{"formula": "W substituting for Si at the coincidence interface of C54 TiSi₂(001) with bcc Ta(110)", "case": "area per solute atom 1.18 nm², surface unit cell ratio 6:15, rotation angle 10.7°, Ta strain 1.6% and 0.2%, axis convention a < b < c", "xc": "PBEsol", "remark": "not checked against measurements; an idealized interface, with no sites tried inside the Ta", "minimum segregation energy over all sites, relative to a substitutional site in bulk TiSi₂ (negative if bound) [eV]": -2.10}
{"formula": "a free-standing (111) film of 5 cation layers cut from non-polar orthorhombic (Pbcn) Hf0.5Zr0.5O2", "case": "indexed on a 4.9 × 5.7 × 5.2 Å cell, Hf and Zr in alternate planes, with 1 HF taken up on each face per 48 Å² cell", "xc": "r2SCAN+rVV10", "remark": "not checked against measurements; it may have no barrier to the lower form; only metastable", "tensile (+) or compressive (−) surface stress along the cell's 7.18 Å axis [N/m]": 1.34, "surface stress in the in-plane direction orthogonal to the 7.18 Å edge of the surface cell (positive values tensile) [N/m]": 1.51, "magnitude of the surface stress fxy (x along the 7.18 Å cell edge) [N/m]": 0.62}
{"formula": "O₂ adsorbate on Ir(211) predosed with 1.6 hfac per square nanometre", "case": "1.82 nm² cell, hfac: hexafluoroacetylacetonate", "xc": "rev-vdW-DF2", "smallest bond length between O of the adsorbate and Ir of the surface [Å]": 1.92, "length of the O–O bond in the adsorbed state [Å]": 1.45}
{"formula": "sinoite (disilicon dinitride oxide)", "case": "nitrogen-hydrogen pair (N_{O}–Hᵢ), most stable configuration of each charge state", "xc": "r2SCAN", "remark": "not checked against measurements", "lowest principal value of the force dipole tensor at defect charge q = 0 (positive when it dilates the crystal) [eV]": -1.5, "intermediate principal elastic dipole component, charge 0 (sign convention: positive = expansive) [eV]": 0.6, "largest principal value of the elastic dipole tensor in charge state 0 (positive for lattice expansion) [eV]": 3.6}
{"formula": "hafnium silicate", "sg": "I4₁/amd", "case": "copper incorporated on the hafnium sublattice (CuHf)", "xc": "r2SCAN", "remark": "this charge state isn't settled", "nearest-neighbor Cu-O distance (charge state 0) [Å]": 2.02, "Δr(Cu) from the lattice site, q = 0 [Å]": 0.38}
{"formula": "indium gallium oxide (amorphous, 1 In per 2 Ga)", "case": "Ga atom (with a share of the trapped electrons; neighbours O at 1.82, 1.88 and 1.90 Å; nearest metal In at 2.58 Å; 1.65 Å from the defect) at an O vacancy with one H 3.6 Å away (charge -1; as H on metal; the missing O was bonded to 1 In and 2 Ga; the metals nearest to the vacant site are In at 1.5 Å, Ga at 1.7 Å, In at 2.5 Å, Ga at 3.0 Å and Ga at 3.3 Å)", "xc": "r2SCAN", "remark": "a learned potential made the glass; metals trap two of the electrons, and in HSE06 such forms are almost never as stable as charge +1", "defect-induced increase in the s-electron population of the atom's sphere": 0.11}
{"formula": "α-SnO", "sg": "P4/nmm", "case": "In on Sn's site next to Y on Sn's site, charge 0", "xc": "r2SCAN", "remark": "such values missed their lab check", "initial-state chemical shift of the O 1s binding energy with respect to the defect-free host, averaged over 2 atoms located 2.8 Å from the center of the defect [eV]": -0.08, "initial-state chemical shift of the O 1s binding energy with respect to the defect-free host, averaged over 2 atoms located 3.0 Å from the center of the defect [eV]": -0.23, "initial-state chemical shift of the O 1s binding energy with respect to the defect-free host, averaged over 2 atoms located 3.8 Å from the center of the defect [eV]": -0.11, "initial-state chemical shift of the O 1s binding energy with respect to the defect-free host, averaged over 2 atoms located 3.9 Å from the center of the defect [eV]": -0.13}
{"formula": "MgO", "sg": "Fm-3m", "case": "Al on Mg's site next to B on Mg's site, charge +1, spin 1/2, about Cs symmetry, nucleus: Al with 6 O at 1.91 to 2.07 Å, part of the defect, 3.5 Å from the atom with the most spin", "xc": "DD-PBE0 on HSE06 geometries", "remark": "the isotropic part lacks core polarization", "²⁷Al isotropic hyperfine coupling constant [MHz]": -1.81, "²⁷Al anisotropic hyperfine constant b (A∥ = a + 2b) [MHz]": 0.53}
{"formula": "a-InGaZnO (In:Ga:Zn = 4:1:1)", "case": "O atom (of a hydroxyl; neighbours In at 2.21 Å (which has 6 O), In at 2.25 Å (6 O), In at 2.30 Å (6 O); H at 1.018 Å; 1.02 Å from the defect) at interstitial H (charge +1; as a hydroxyl; nearest metals In at 2.5 Å, In at 2.6 Å, In at 2.6 Å, In at 2.7 Å and Ga at 2.8 Å)", "xc": "LAK with a full core hole on r2SCAN geometries", "remark": "such values missed their lab check; a learned potential made the glass", "ΔE_onset (O K-edge XAS, relative to the same atom without the defect) [eV]": 1.84, "centre-of-gravity shift of the O K-edge absorption spectrum with respect to the same atom in the defect-free cell [eV]": 1.04}
{"formula": "exchange reaction SiH₂I₂(g) + SnCl₄(g) → SiHClI₂(g) + SnHCl₃(g)", "xc": "ωB97M-V//ωB97X-D3(BJ)", "remark": "not checked against measurements", "enthalpy of reaction at 298 K [kJ/mol]": -21.1, "reaction Gibbs energy ΔrG at 100 °C and 1 bar [kJ/mol]": -27.4, "reaction Gibbs energy ΔrG at 200 °C and 1 bar [kJ/mol]": -29.3, "reaction Gibbs energy ΔrG at 300 °C and 1 bar [kJ/mol]": -31.3, "reaction Gibbs energy ΔrG at 400 °C and 1 bar [kJ/mol]": -33.4}
{"formula": "amorphous In-Ga-Zn oxide (In:Ga:Zn = 10:1:1)", "case": "O atom (bonded to 3 In; 3.72 Å from the defect) at interstitial H (charge +1; as a hydroxyl; nearest metals In at 2.8 Å, In at 2.9 Å, In at 2.9 Å, In at 3.0 Å and In at 3.0 Å)", "xc": "r2SCAN", "remark": "not checked against measurements; a learned potential made the glass; includes a lasting rearrangement of the glass; without the cell's charged background, about 0.2 eV higher per unit of positive charge; with the core hole its sign may differ", "initial-state ΔBE(O 1s) vs. the O mean in the defect-free film [eV]": -0.20, "initial-state contribution to the O 1s binding energy shift, referenced to the same atom with no defect present [eV]": -0.07}
{"formula": "reaction Hf(NH₂)Cl* + H* → Hf(NH₂)* + HCl* on the Hf/N-terminated HfN(100) surface", "xc": "rev-vdW-DF2", "remark": "this method missed its lab check; the saddle is only one stage's, and another may be higher; freeing the products takes more than this barrier; DFT didn't follow the whole path; a reactant or product has no intact minimum", "reaction barrier referenced to the separately adsorbed reactants [eV]": 3.70}
{"formula": "bond scission of adsorbed OC(O)CHC(O)O that gives OC(O)CC(O)O* and H* on platinum (111)", "xc": "optB88-vdW//rev-vdW-DF2", "remark": "the same calculation in rev-vdW-DF2 missed its lab check", "activation energy from the adsorbed reactant [eV]": 0.86}
{"formula": "hydroxylated monoclinic HfO2(-111), with 2.3 terminal OH and 2.3 bridging OH per nm², then modified (OH replaced by Cl: 0.8 per nm²)", "case": "recoil ejection of Hf from the surface, kick along the outward normal to the Hf atom, which has 6 Hf-O and 1 Hf-Cl bonds to the surface and lies 1.91 Å below the highest atom, 1.31 nm² cell at 0 K", "xc": "PBEsol on r2SCAN geometries", "remark": "not checked against measurements", "single-point removal energy of neutral Hf with no geometry optimization [eV]": 24.84}
{"formula": "solid C18H45B3N6 (SMILES CC(C)N(B1NB(N(C(C)C)C(C)C)NB(N(C(C)C)C(C)C)N1)C(C)C)", "case": "Cc molecular solid, Z(prim) = 2", "xc": "r2SCAN-D4//rev-vdW-DF2", "remark": "the same calculation in rev-vdW-DF2 missed its lab check on differences between like compounds; melting and decomposition are ignored", "log10(p_vap/Pa) at 25 °C": -2.4, "log10(p_vap/Pa) at 125 °C": 2.7, "log10(p_vap/Pa) at 175 °C": 4.4, "log10(p_vap/Pa) at 225 °C": 5.8, "equilibrium sublimation temperature at p = 1 Torr [K]": 383}
{"formula": "monoclinic zirconia", "sg": "P2₁/c", "case": "gallium-silicon pair (GaZr–SiZr), charge 0, spin 1/2, about C1 symmetry, nucleus: Zr with 7 O at 2.04 to 2.36 Å, 2.16 Å from the atom with the most spin", "xc": "HSE06", "remark": "a lower, rearranged state exists; the isotropic part lacks core polarization", "axial hyperfine parameter b of ⁹¹Zr (defined by A∥ = a + 2b) [MHz]": -0.47}
{"formula": "gallium zinc oxide (amorphous, 1 Ga per 2 Zn)", "case": "Zn atom (bonded to 4 O; 3.96 Å from the defect) at an O vacancy (charge +2; the missing O was bonded to 1 Ga and 2 Zn; nearest metals Zn at 1.7 Å, Ga at 2.6 Å, Zn at 3.1 Å, Zn at 3.2 Å and Ga at 3.3 Å)", "xc": "r2SCAN", "remark": "such values missed their lab check; a learned potential made the glass; the sign means little, as η is near 1", "⁶⁷Zn quadrupolar coupling constant C_Q [MHz]": 15.1, "quadrupole asymmetry parameter η": 0.92}
{"formula": "pristine GaAs(110)", "case": "etch step (*As)2(*AsH)GaF → the surface without it + GaF(g) (GaF leaving; once the site has reacted with 1 HF), cell area 1.35 nm²", "xc": "HSE06-D3(BJ)//r2SCAN+rVV10", "remark": "not checked against measurements; it's only for a move to another site", "reaction energy to the adsorbed final state, before desorption [eV]": 1.73}
{"formula": "free pair of neutral technetium and rhenium atoms", "case": "spin-polarized (unrestricted), lowest state found", "xc": "scalar-relativistic r2SCAN", "expectation value of the total spin-squared operator S² at r = 0.8 Å": 2.53, "expectation value of the total spin-squared operator S² at r = 0.9 Å": 2.22, "expectation value of the total spin-squared operator S² at r = 1 Å": 2.16, "expectation value of the total spin-squared operator S² at r = 1.1 Å": 2.14, "expectation value of the total spin-squared operator S² at r = 1.2 Å": 2.01, "expectation value of the total spin-squared operator S² at r = 1.3 Å": 2.01}
{"formula": "bare InP(110)", "case": "O atom (in O3Ru; bonded to Ru, and to P of the surface) of reacted RuO4 (split into O3Ru (on In and P) and O (on In and P)), coverage 0.68 per nm²", "xc": "r2SCAN ΔSCF on r2SCAN+rVV10 geometries", "remark": "not checked against measurements; other products may be lower", "EB(O 1s) − EB(O 1s, O bonded to Ru in RuO₄ gas) [eV]": -3.21, "initial-state component of the O 1s binding energy shift with respect to O bound to Ru in gaseous RuO₄ [eV]": -1.78, "electronic relaxation part of the oxygen 1s XPS shift, referenced to O attached to Ru in RuO₄ vapour [eV]": -1.43}
{"formula": "AlP (space group F-43m) doped with 3.8×10²⁰ cm⁻³ Cd occupying 1.56% of the Al sublattice", "case": "periodic charge-neutral doping, pristine r2SCAN lattice constants, SOC not included", "xc": "r2SCAN", "remark": "not checked against measurements", "theoretical undoped host band gap [eV]": 1.933}
{"formula": "CH₃C(CH)NC(CH₂)NC(CH₂)CH₂(ads) → CH₃C(C)NC(CH₂)NC(CH₂)CH₂(ads) + H(ads) on Al/Cu-terminated η2-CuAl(001) in the b < c < a axis setting", "xc": "optB88-vdW//rev-vdW-DF2", "remark": "not checked against measurements", "reaction energy relative to isolated adsorbed species, without coadsorbate interactions [eV]": 0.51}
{"formula": "Nb((CH₃)₃CN)(N(CH₃)₂)3 + Si₂H₆ → Nb(SiH₃NC(CH₃)₃)(N(CH₃)₂)3(SiH₃) addition channel in the gas phase", "xc": "transition-state theory with Eckart tunneling on PBE0-D3(BJ)//ωB97X-D3(BJ)", "remark": "not checked against measurements; may be far slower at low pressure", "decadic logarithm of the reaction rate constant in cm³ per molecule per second at 100 °C in the high-pressure limit": -26.8, "decadic logarithm of the reaction rate constant in cm³ per molecule per second at 200 °C in the high-pressure limit": -24.5, "decadic logarithm of the reaction rate constant in cm³ per molecule per second at 300 °C in the high-pressure limit": -23.0, "decadic logarithm of the reaction rate constant in cm³ per molecule per second at 400 °C in the high-pressure limit": -21.9}
{"formula": "Rh(hfac)(CO)₂* → Rh(CF₃C(O)CC(CF₃)O)(CO)₂* + H* on Rh(211) with 5.6 Al atoms nm⁻² preadsorbed", "case": "1.78 nm² cell, hfac: hexafluoroacetylacetonate", "xc": "rev-vdW-DF2", "remark": "this method missed its lab check on clean surfaces' barriers; the barrier may be too low, as DFT didn't follow the whole path; it binds differently on the clean surface", "transition-state energy relative to that on the clean surface, both referenced to the gas phase [eV]": -0.67}
{"formula": "clean Ru(0001) surface", "case": "one impact of a neutral 25 eV Ar atom, incidence ⊥ surface, two top-layer Ru atoms 1.49 and 1.54 Å off the incident axis, slab T = 0 K, depth from the top host atom (+ below, − above)", "xc": "r2SCAN molecular dynamics", "remark": "one trajectory, not a mean", "slab kinetic energy at 204.6 fs [eV]": 13.86, "slab kinetic energy at 330.4 fs [eV]": 5.40}
{"formula": "wurtzite aluminum nitride", "case": "lithium-vacancy pair (LiAl–VN), q = +2, S = 1/2, approximate Cs symmetry", "xc": "PBEsol on HSE06 geometries", "total net spin on aluminum atoms [electrons]": 0.02, "total net spin on lithium atoms [electrons]": 0.03, "total net spin on nitrogen atoms [electrons]": 0.95}
{"formula": "silanol-terminated SiO₂ (α-cristobalite, (101) face) with 4.9 single ≡Si–OH sites per nm²", "case": "Ga atom (in C4H10GaO3; bonded to O and C, and to 2 O of the surface) of the adsorbed product of the step O-GaEt2* + O3 → O-GaEt(OOOEt)* (earlier: GaEt3 binds at O-H and loses Et as C2H6), surface coverage 0.61 nm⁻²", "xc": "r2SCAN ΔSCF on r2SCAN+rVV10 geometries", "remark": "its lab check passed, but had no case like this; its calibration, in a metal, may not carry over; the product may have lower forms", "Ga 2p3/2 binding energy (referenced to the vacuum level of the adsorbate-free surface, calibrated to one measured line) [eV]": 1123.35}
{"formula": "the gas-phase dissociative ionization e⁻ + Cu(nacnac)(NCMe) → Cu(nacnac) + MeCN⁺ + 2 e⁻", "case": "NCMe: acetonitrile, nacnac: N,N'-dimethyl-2,4-pentanediiminato", "xc": "r2SCAN-D4//ωB97X-D3(BJ)", "remark": "not checked against measurements", "thermochemical threshold at 0 K [eV]": 12.97}
{"formula": "non-crystalline Ga₂O₃", "case": "O atom (bonded to 3 Ga; 2.84 Å from the defect) at an O vacancy (charge +2; the missing O was bonded to 3 Ga; nearest metals Ga at 2.2 Å, Ga at 2.5 Å, Ga at 2.5 Å, Ga at 3.0 Å and Ga at 3.6 Å)", "xc": "HSE06 on r2SCAN geometries", "remark": "such values missed their lab check; a learned potential made the glass", "oxygen-17 quadrupolar coupling C_Q [MHz]": 6.77}
{"formula": "regular silicon-silicon bond near the interface of SiO₂ with (001) silicon (structural model 3)", "case": "1.6 Å into the Si from interface 1, total charge 0, reaction: Si-Si + H2S → Si-SH + H-Si", "xc": "r2SCAN+rVV10", "remark": "one path at one site in one model; an end point may not be fully relaxed; the products have a lower arrangement; not checked against measurements", "EFS relative to neutral site + H₂S(g) [eV]": 1.48}
{"formula": "(110) surface of germanium with every outermost atom terminated by a single hydrogen atom", "case": "etch step (*Ge)Ge(OH)3 + H2O(g) + NH3(g) → *GeH + Ge(OH)4(g) + NH3(g) (H2O breaking the last Ge-Ge back bond, with NH3 as the proton's relay; once the site has reacted with 2 H2O), cell area 1.36 nm²", "xc": "transition-state theory on r2SCAN+rVV10", "remark": "this method missed its lab check on barriers", "log10 of the forward rate constant (s⁻¹) at 25 °C, starting from the adsorbed reactant": -1.8, "log10 of the forward rate constant (s⁻¹) at 250 °C, starting from the adsorbed reactant": 4.2, "log10 of the forward rate constant (s⁻¹) at 600 °C, starting from the adsorbed reactant": 7.4}
{"formula": "exchange reaction BBr₃(g) + SiH₂Cl₂(g) → BHBr₂(g) + SiHBrCl₂(g)", "xc": "PBE0-D3(BJ)//ωB97X-D3(BJ)", "remark": "not checked against measurements", "enthalpy of reaction at 298 K [kJ/mol]": -24.0}